First-principles data

compound  symmetry  method  result
hexagonal Cu6GaGe  P-6m2  r2SCAN  gallium electric field gradient (Vzz) -0.49 ×10²¹ V/m²; η of the EFG at Ga 0.00; magnitude of the Ga quadrupole coupling constant 2.04 MHz; position of the highest-frequency peak in the gallium NQR spectrum 1.02 MHz; germanium electric field gradient (Vzz) -1.09 ×10²¹ V/m²; η of the EFG at Ge 0.00
cubic YVF6  Fm-3m  r²SCAN+U  fluorine electric field gradient (Vzz) 7.64 ×10²¹ V/m²; η of the EFG at F 0.23
tetragonal CaAu2InAl  P4/nmm  r2SCAN  calcium electric field gradient (Vzz) 1.03 ×10²¹ V/m²; η of the EFG at Ca 0.00; magnitude of the Ca quadrupole coupling constant 1.01 MHz; position of the highest-frequency peak in the calcium NQR spectrum 0.217 MHz; indium electric field gradient (Vzz) -4.10 ×10²¹ V/m²; η of the EFG at In 0.00
cubic PdIn6Ga2O8  Fm-3m  r2SCAN  palladium electric field gradient (Vzz) 0.00 ×10²¹ V/m²; indium electric field gradient (Vzz) -13.5 ×10²¹ V/m²; η of the EFG at In 0.00; magnitude of the In quadrupole coupling constant 253 MHz; position of the highest-frequency peak in the indium NQR spectrum 42.1 MHz; gallium electric field gradient (Vzz) 0.00 ×10²¹ V/m²